First-principles data

Formula	Symmetry	Case	Functional	Remark	Result	measured
half-Heusler MgAuSn	F-43m, no. 216	+2.4% [110] uniaxial strain	DFT (PBEsol)	-	density of states within about 0.2 eV of the Fermi level 0.345 states/eV per atom; mean Fermi velocity 9.754 10⁵ m/s; energy relative to the unstrained cell 3.781 meV/atom; uniaxial stress, positive in tension 2.160 GPa	-
CdZn2S2Te	Imm2, no. 44	-	r2SCAN+D3(BJ)	doubtful: it includes the strain energy of another functional's geometry	energy of formation -0.76 eV/atom	-
AlSb	F-43m	-0.5% uniaxial strain along [111]	PBE+D3(BJ)	doubtful: the k-points may have missed a band edge, or a crossing of bands	calculated band gap 1.24 eV	unstrained AlSb (sphalerite, F-43m): band gap 1.58 eV (300 K, indirect)
ordered Sn0.25Ge0.75Se	Pm, no. 6	(001) in-plane biaxial strain of -0.75%	rev-vdW-DF2	-	mean electron mass 0.22 m_e	-
Ti4Al2CN	P-3m1, no. 164	(0001) in-plane biaxial strain of +1.5%	SCAN	-	density of states within about 0.2 eV of the Fermi level 0.418 states/eV per atom	-
Hf3W3Sb2	R32, no. 155	same cell size and shape as Ti3W3Sb2	DFT (PBEsol)	-	mean distance to the nearest neighbour 2.614 Å; mean distance from the Hf site to its 14 nearest neighbours 2.956 Å	-
GeSi2O6	C222, no. 21	+1% [010] uniaxial strain	DFT (PBEsol)	-	energy relative to the unstrained cell 0.355 meV/atom; uniaxial stress, positive in tension 0.834 GPa	-
Ti2MoN3	Immm	at 12 GPa	r2SCAN meta-GGA	-	density of states within about 0.2 eV of the Fermi level 0.406 states/eV per atom	-